Simulation summary

## amorphous ternary oxide containing gallium and zinc in a mole ratio of 2 to 1, O atom (bonded to 1 Ga and 2 Zn; 3.08 Å from the defect) at an O vacancy holding one H (charge +1; as H on metal; the missing O was bonded to 2 Ga and 1 Zn; nearest metals Ga at 1.9 Å, Zn at 2.0 Å, Ga at 2.5 Å, Ga at 2.5 Å and Zn at 3.5 Å)
DFT-r2SCAN results
remark: not checked against measurements; a learned potential made the glass; includes a lasting rearrangement of the glass; without the cell's charged background, about 0.2 eV higher per unit of positive charge; with the core hole its sign may differ
initial-state O 1s binding-energy shift (relative to its element's mean in the defect-free film): -0.02 eV
initial-state O 1s binding-energy shift (relative to the same atom without the defect): 0.04 eV

## Zn2SnO4 (P4122) with 12.5% Sb substitution for Zn (3.1×10²¹ cm⁻³), ordered array of neutral impurities, 4 nearest-neighbor O, pure host's r2SCAN lattice, local symmetry 2, spin-orbit coupling neglected
DFT-r2SCAN results
remark: not checked against measurements; its carriers are neither clearly free nor bound
mean energy of the Sb p level in the conduction band (above the valence band edge): 5.08 eV
bottom of the Sb p level in the conduction band (above the valence band edge): 4.17 eV
top of the Sb p level in the conduction band (above the valence band edge): 5.87 eV
filling of the Sb p level in the conduction band: 0.0 %
share on Sb of the Sb p level in the conduction band: 37 %

## Ru(0001) with hcp-site O at one-quarter-monolayer coverage in a (2×2) arrangement, band of the antisymmetric deformation of CH3 bonded to C (2 modes per cell) at the reacting site after the step Pt(MeCp)Me3 → Pt(MeCp)Me2* + Me*, simulation cell of 1.0 nm²
DFT-PBEsol results
remark: such values missed their lab check in r2SCAN+rVV10; the product may have lower forms
harmonic wavenumber (intensity-weighted mean): 1412 cm-1

## InGaZnO4 (amorphous, bare surface), F atom (bonded to C; F-C 1.35 Å; one of 5 alike) of intact adsorbed hexafluorobutadiene, adsorbate coverage of 0.86 per nm²
HSE06 ΔSCF on r2SCAN+rVV10 geometries results
remark: not checked against measurements; one small patch, and a learned potential made the glass; a bond of the surface opens
core-level F 1s binding-energy shift (relative to F bonded to C in gaseous C4F6, a mean over 5 such atoms): -2.10 eV

## adsorbate-free Cu(111), surface Cu atom (bonded to 9 Cu, and to Si of the adsorbate; 0.1 Å above the adsorbate-free surface's top heavy atom; one of 3 alike) beside the adsorbed product of the step SiHMe3 → SiMe3* + H*, adsorbate coverage of 1.14 per nm²
RPBE ΔSCF on r2SCAN+rVV10 geometries results
remark: its lab check passed, but had no case like this; the product may have lower forms
core-level Cu 2p3/2 binding energy (from the Fermi level, calibrated to one measured line): 932.73 eV
core-level Cu 2p3/2 binding-energy shift (relative to the substrate's own line): -0.08 eV

## Al–I bond scission in adsorbed Al(CH3CH(CH2)CH3)I on Al-terminated D023-ZrAl3(110), giving Al(CH3CH(CH2)CH3)* + I*
rev-vdW-DF2 results
remark: this method puts whole depositions too far uphill
reaction energy (each species adsorbed separately): -0.04 eV

## cubic TaC in Fm-3m, no. 225, P bound to the C vacancy, P adjacent to 6 Ta
DFT-r2SCAN results
remark: not checked against measurements; the small cell strains the interstitial, raising its energy
binding energy of interstitial P to the vacancy (positive if they attract, without zero-point energy): 5.52 eV
binding energy of interstitial P to the vacancy (positive if they attract, with zero-point energy): 5.52 eV

## alpha-Al2O3 in R-3c, Ga on Al's site next to Zr on Al's site, charge 0, spin 1/2, about C1 symmetry, nucleus: Zr with 6 O at 2.00 to 2.19 Å, part of the defect and with the most spin
DD-PBE0 on HSE06 geometries results
remark: not checked against measurements; this charge is never the stable one
quadrupole coupling eQVzz/h of ⁹¹Zr: -48.0 MHz

## an O vacancy near the interface of Al2O3 on Ga-terminated GaAs(001), 5.9 Å into the amorphous Al2O3 from interface 2, the lower cation-terminated (001) face of GaAs against Al2O3, at a site bonded to 3 Al
DFT-HSE06 results
remark: one site in one model
net spin moment (charge state +2): 0.00 μB
shortest distance across the vacancy, Al-Al (charge state +2): 2.93 Å

## AlSb in F-43m, Sb on Al's site at the intrinsic stacking fault on (111), charge 0
r2SCAN (VASP) results
remark: not checked against measurements
segregation energy (on the site nearest the fault plane, negative if bound): -0.189 eV
change in the fault energy per 1% of sites (of the Al sites, estimated for a dilute random solution): -2.7 mJ/m²

## bare (010)-oriented β-Ga2O3 surface, F atom (in F4Mo; bonded to Mo, and to Ga of the surface; F-Mo 1.99 Å, F-surface Ga 1.94 Å) of reacted MoF6 (split into F4Mo (on Ga and O) and 2 × F (on Ga)), adsorbate coverage of 0.73 per nm²
r2SCAN on r2SCAN+rVV10 geometries results
remark: the surface is metastable, as it has a lower form; other products may be lower
Bader charge of F (ground state): -0.68 e

## N_O defect in a-Ga-Zn-O (Ga/Zn = 1/1), average over sites, Fermi energy at the conduction band bottom, with respect to ½N2 and ½O2
DFT-r2SCAN results
remark: a learned potential made the glass; not checked against measurements, and a related check on crystals missed; a single hole may be bound too weakly
formation energy (charge 0): 4.48 eV

## O interstitial in amorphous In-Ga-Zn-O (In:Ga:Zn = 5:1:6), site stable as a peroxide at charge 0, O coordinated by Zn (1.97 Å) and Zn (1.99 Å), its partner O by In (2.15 Å) and In (2.24 Å), with EF at the CBM and the chemical potential taken from ½O2
DFT-HSE06 results
remark: a learned potential made the glass; not checked against measurements, and a related check on crystals missed; one site in one model; includes a lasting rearrangement of the glass
formation energy (charge -2): -0.33 eV

## the reaction Ni(dmap)2(g) + Si2H6(g) → NiSi2(s) + Hdmap(g) + CH3N(CH3)CH2C(CH3)O(g) + 3 H2(g), Hdmap: 1-dimethylamino-2-propanol, dmap: 1-dimethylamino-2-propoxide
ωB97M(2) with measured sublimation enthalpies and rev-vdW-DF2's formation energy of the solid results
remark: the same calculation in ωB97M-V missed its lab check
reaction enthalpy at 298 K: -0.74 eV

## adsorbate-free 4H-SiC(11-20) surface, surface Si atom (bonded to 3 C, and to C of the adsorbate; 0.1 Å above the adsorbate-free surface's top heavy atom) beside reacted SiMe3Cl (split into C2H6ClSi (on C and Si) and CH3 (on Si)), adsorbate coverage of 0.93 per nm²
HSE06 ΔSCF on r2SCAN+rVV10 geometries results
remark: its lab check passed, but had no case like this; other products may be lower
core-level Si 2p3/2 binding energy (from the vacuum level of the adsorbate-free surface, calibrated to one measured line): 105.41 eV
core-level Si 2p3/2 binding-energy shift (relative to the substrate's own line): -0.15 eV

## amorphous phase of In-Ga-Zn-O with 4:1:1 cation stoichiometry, O atom (bonded to 2 In and 2 Zn; 2.87 Å from the defect) at an O vacancy with one H 2.6 Å away (charge -1; as H on metal; the missing O was bonded to 3 In and 1 Zn; the metals nearest to the vacant site are Ga at 1.7 Å, In at 1.7 Å, In at 2.5 Å, In at 2.9 Å and Zn at 3.2 Å)
DFT-r2SCAN results
remark: not checked against measurements; a learned potential made the glass; metals trap two of the electrons, and in HSE06 such forms are almost never as stable as charge +1; without the cell's charged background, about 0.2 eV higher per unit of positive charge; with the core hole its sign may differ
initial-state O 1s binding-energy shift (relative to its element's mean in the defect-free film): -0.36 eV
initial-state O 1s binding-energy shift (relative to the same atom without the defect): 0.09 eV